Computed values

## YSc₂InC [P4/mmm]
PBEsol results
remark: without LO-TO splitting
ω_max(Γ): 450 cm-1

## C₂N₂Se [Cmce]
rVV10 results
remark: without LO-TO splitting
ω_max(Γ): 2180 cm-1

## Zn₂HgS₂Te [Imm2]
MACE-MPA-0 (machine-learned potential) results
remark: without LO-TO splitting
ω_max(Γ): 271 cm-1

## HgMg₃S₄ [R3m]
PBEsol results
remark: without LO-TO splitting
ω_max(Γ): 385 cm-1

## AgLi₂LaBi₂ [P3̄m1]
PET-OMAD-S (machine-learned potential) results
remark: without LO-TO splitting
ω_max(Γ): 306 cm-1

## Pt₃Ag₅ [Cmmm]
EAM (force field) results
remark: without LO-TO splitting
ω_max(Γ): 200 cm-1

## TaSn [P63/mmc]
r²SCAN results
remark: without LO-TO splitting
ω_max(Γ): 232 cm-1

## In₂Ga₅PAs₆ [R3m]
PET-OMAD-S (machine-learned potential) results
remark: without LO-TO splitting
ω_max(Γ): 346 cm-1

## Zr₂ZnAl [P4/mmm]
SevenNet-l3i5 (machine-learned potential) results
remark: doubtful: it relaxed to a cell whose proportions differ from the given one's by over 8%; without LO-TO splitting
ω_max(Γ): 301 cm-1

## KNaThCl₆ [Cm]
MACE-MPA-0 (machine-learned potential) results
remark: without LO-TO splitting
ω_max(Γ): 279 cm-1

## Mg₃Hg₄Se₇ [R3m]
PBEsol results
remark: without LO-TO splitting
ω_max(Γ): 304 cm-1

## PbGeSi₄N₈ [I4̄]
BEEF-vdW results
remark: without LO-TO splitting
ω_max(Γ): 957 cm-1

## Fe₆Pt₅Ni [Immm]
SevenNet-0 (machine-learned potential) results
remark: without LO-TO splitting
ω_max(Γ): 216 cm-1

## C₈H₂₈F₁₀N₄O₂Ti₂ [P2₁/c]
MACE-MPA-0 (machine-learned potential) results
remark: not the ground state; doubtful: it relaxed to a cell whose proportions differ from the given one's by over 8%; without LO-TO splitting
ω_max(Γ): 3607 cm-1

## HgCdSTe [R3m], (0001) in-plane biaxial strain of -2%
Stillinger-Weber (force field) results
remark: without LO-TO splitting
ω_max(Γ): 338 cm-1

## W₂CoPtNi₂ [P4mm]
PET-OMat-S (machine-learned potential) results
remark: without LO-TO splitting
ω_max(Γ): 243 cm-1

## ErRu₂GaC [Cmcm]
PET-OMat-S (machine-learned potential) results
remark: without LO-TO splitting
ω_max(Γ): 898 cm-1

## KSrBi [P4/nmm]
PET-OMAD-S+D3(BJ) (machine-learned potential) results
remark: without LO-TO splitting
ω_max(Γ): 140 cm-1

## CoAu4Ni2Cu [P4mm]
PBEsol results
remark: without LO-TO splitting
ω_max(Γ): 230 cm-1

## C₄Se₆ [P2₁/c]
rVV10 results
remark: without LO-TO splitting
ω_max(Γ): 1411 cm-1

## InAl₂Sb₃ [Imm2]
MACE-MPA-0 (machine-learned potential) results
remark: without LO-TO splitting
ω_max(Γ): 286 cm-1

## C₈H₁₂O₄ [P1̄], at 6 GPa
rVV10 results
remark: without LO-TO splitting
ω_max(Γ): 3448 cm-1

## ZrW2MoC4 [C2/m]
MACE-MPA-0 (machine-learned potential) results
remark: without LO-TO splitting
ω_max(Γ): 627 cm-1

## Mn₄Co₂GaSi [P4̄m2]
PET-OMat-S (machine-learned potential) results
remark: without LO-TO splitting
ω_max(Γ): 340 cm-1

## Sr₂SiCN₄ [C2/m]
MACE-MPA-0 (machine-learned potential) results
remark: without LO-TO splitting
ω_max(Γ): 1951 cm-1

## CaLa₂O₄ [Fd3̄m]
CAM-B3LYP results
remark: without LO-TO splitting
ω_max(Γ): 498 cm-1

## Sr2SiH8 [C2/m]
MACE-MPA-0 (machine-learned potential) results
remark: without LO-TO splitting
ω_max(Γ): 1968 cm-1

## CoPt₂Cu₃ [Pmmm]
EAM (force field) results
remark: without LO-TO splitting
ω_max(Γ): 261 cm-1

## Pt₂Al₃ [P3̄m1]
PET-OMat-S (machine-learned potential) results
remark: without LO-TO splitting
ω_max(Γ): 343 cm-1

## MgSc2Se2Te2 [C2]
PET-MAD-S 1.6 (machine-learned potential) results
remark: without LO-TO splitting
ω_max(Γ): 281 cm-1

## CuAg2VS3Se [Cm]
PBEsol results
remark: without LO-TO splitting
ω_max(Γ): 410 cm-1

## Na₂LiRhH₆ [P3̄m1]
r²SCAN results
remark: without LO-TO splitting
ω_max(Γ): 1902 cm-1